{"compound": "hydroxyl-terminated hexagonal La2O3(0001) with a surface OH density of 10.0 nm⁻²", "system": "I atom (in H2ISi; bonded to Si) of reacted SiH2I2 (split into H2ISi (on O) and I (on La)), θ = 0.83 nm⁻²", "method": "r2SCAN ΔSCF on r2SCAN+rVV10 geometries", "remark": "not checked against measurements; one of several forms of this termination; the surface is metastable, as it has a lower form; other products may be lower", "I 3d5/2 BE shift, initial-state part (reference: I bonded to Si in gas-phase SiH2I2) [eV]": -1.78}